Task: estimate the r²SCAN+rVV10 result for La(111)/CaF2(110).
Answer: vertical distance across the interface 2.68 Å